| compound | symmetry | case | method | direction-averaged hole mass from HSE06 [m_0] |
|---|---|---|---|---|
| CuZn<sub>2</sub>GaTe<sub>4</sub> | #121 | - | HSE06 with spin-orbit coupling where it matters, averaged at 300 K, over all directions | 0.42 |
| CdAsP | Pna21 | carriers: holes | HSE06 with spin-orbit coupling where it matters, averaged at 300 K, over all directions | 0.48 |
| ordered CdSn<sub>0.5</sub>Si<sub>0.5</sub>P<sub>2</sub> | #82 | - | HSE06 with spin-orbit coupling where it matters, averaged at 300 K, over all directions | 0.59 |
| cubic boron antimonide | - | - | HSE06 with spin-orbit coupling where it matters, averaged at 300 K, over all directions | 0.30 |